DFT results

Compound & Space group & Case & Functional & Remark & Result \\
\hline
aluminium nitride (AlN) & - & technetium incorporated on the aluminum sublattice (TcAl), charge -1, spin 5/2, about C3v symmetry & PBEsol on HSE06 geometries & - & net spin on all the Al atoms 0.44 electrons; net spin on all the N atoms 1.08 electrons; net spin on all the Tc atoms 3.48 electrons \\
α-Al2O3 & R-3c & C on Al's site next to Ca on Al's site, charge +1, spin 1/2, about C1 symmetry & HSE06 & a lower, rearranged state exists & net spin on all the Al atoms 0.00 electrons; net spin on all the C atoms 0.00 electrons; net spin on all the Ca atoms 0.02 electrons; net spin on all the O atoms 0.99 electrons \\